## MgHfZrO5 (Amm2)
DFT-PBEsol results
formation energy from the elements: -3.38 eV/atom

## MoCoNi3Si7 (R3m), substitutional Ge impurity at the Si site (GeSi) (site 5 of 7), 1 out of 21
DFT-r2SCAN results
substitution energy E_sub: 0.57 eV

## Al3P2As (P3m1), neutral P interstitial (P_i), biaxially strained by -1.2% in the (0001) plane ({111} in cubic notation), cell of 24 atoms, elemental reference states
DFT-PBE results
remark: doubtful: it includes the strain energy of another functional's geometry
defect formation energy: 3.56 eV

## SnSi5Ge5C (Pm)
DFT-PBE results
density of states within about 0.4 eV of the Fermi energy: 0.132 states/eV per atom
mixing energy relative to SnSi5Ge6 and SnSi5C6 in the Pm structure: 170.9 meV atom⁻¹

## (001)-oriented Ti2NbN3 surface (I4/mmm), 12.8 Å thick film
r²SCAN+rVV10 results
density of states within about 0.2 eV of the Fermi energy: 0.450 states/eV per atom

## hcp In, Mg substitutional (MgIn), 1 out of 36
DFT-PBE results
density of states within about 0.4 eV of the Fermi energy: 0.494 states/eV per atom

## (11-20)-oriented ordered Ge0.5Sn0.5S0.5Se0.5 surface (R3m), 4.0 Å thick film
DFT-PBEsol results
mean NN distance: 2.514 Å
separation of the film's two opposite outermost atomic planes: 2.110 Å
shortest nearest-neighbor distance: 2.423 Å

## Sc2InN3, thin (001)-oriented layer, ~10 Å thick ({110} of the parent cubic lattice), outermost Sc replaced by Al
DFT-PBEsol results
electron affinity χ: 4.82 eV